Computed values

formula	space group	theory	incompressibility [GPa]
triclinic Hf₁₁NiO₂₄	#1	DFT (r2SCAN)	223